First-principles data

Hf₃ZrP₄ [P3m1] | r²SCAN | V/N 18.1 A^3/atom
Mg₅RhAu₂In₂ [P4/mbm] | r²SCAN | V/N 20.0 A^3/atom
Ir2Al5 [Cccm] | r²SCAN | V/N 14.9 A^3/atom
Gd(SO₄)Cl [P2₁/c] | r²SCAN | V/N 14.6 A^3/atom
Fe₂As₃Te [Pm] | r²SCAN | V/N 16.9 A^3/atom
Ca₂Zn₅Sn [Cmcm] | r²SCAN | V/N 20.4 A^3/atom
Ba₃Ru(CN)₃ [P6₃/m] | r²SCAN | V/N 21.6 A^3/atom
Nb₂W₈Mo [C2/m] | r²SCAN | V/N 16.2 A^3/atom